{"formula": "InLuLiCa", "sg": "F4̄3m, no. 216", "xc": "HSE06", "cell volume per atom [Å^3/atom]": 26.4}